First-principles data

According to MACE-MPA-0+D3(BJ) (machine-learned potential), a neutral Te vacancy (V_Te) (site 3 of 5) in Ga7Te10 in R32, No. 155 (supercell of 34 atoms, under tellurium-rich conditions) has an E_f of 1.67 eV. According to PBEsol, the (001) surface of InBeN in Cmce (7.5 Å film) has a mean nearest-neighbour (NN) spacing of 1.828 Å, a z_max − z_min of the slab's atomic positions of 6.986 Å and a shortest interatomic distance of 1.549 Å. According to PBEsol, a Ga atom occupying a Ni lattice site (Ga_Ni) in PtNiAl2 in Pmn2_1, No. 31 (dopant: Ga, 25%) has a density of states N(E) averaged over approximately EF ± 0.4 eV of 0.333 states/eV per atom. At the PBE level, the (001) surface of alpha-cristobalite SiO2 in P41212 (8.6 Å film) shows an ionisation energy of 7.95 eV. Measurements on SiO2 (amorphous) find an ionisation energy of 9.4 eV.